WTaS2Se2 (P3m1), ε_biax = +1.5% in the (0001) plane / PBE+D3(BJ) / strain perpendicular to the (0001) plane -0.410 %
hcp tantalum (P6_3/mmc) / r2SCAN / wavenumber of the lowest-lying optical phonon at the Brillouin zone centre (negative if imaginary) -74.72 1/cm
PbSnSe3, sheet, +1.2% uniaxial strain in its plane, at right angles to a shortest lattice vector / r²SCAN+rVV10 / average DOS within approximately ±0.2 eV of the Fermi level 0.342 states/eV per atom
Al3As2Sb (P3m1), ε_biax = -3% in the (11-20) plane / PBE0@PBE / calculated minimum direct energy gap 1.919 eV
SnSiGe2 (P3m1), biaxially strained by +2% in the (0001) plane, cell otherwise fixed / rSCAN / average DOS within approximately ±0.2 eV of the Fermi level 0.048 states/eV per atom
NiMo (R-3m) / EAM (force field) / elastic stiffness coefficient c11 133.1 GPa / elastic stiffness coefficient c12 59.48 GPa / elastic stiffness coefficient c13 49.23 GPa / elastic stiffness coefficient c33 178.7 GPa / elastic stiffness coefficient c44 29.37 GPa
Zn5Se4Te (Imm2) / PET-OMAD-S (machine-learned potential) (remark: without LO-TO splitting) / highest-frequency Γ mode without LO–TO splitting 225 1/cm
TaPb2RuO6 (Fm-3m) / PBEsol / net magnetization 0.10 μB/atom